{"formula": "bismuth antimonate", "sg": "P1, #1", "xc": "r2SCAN+D3(BJ)-ATM", "remark": "doubtful: it includes the strain energy of another functional's geometry", "energy relative to the composition-weighted average of BiO2 and SbO2 in their C2/c forms [meV atom⁻¹]": -3.210}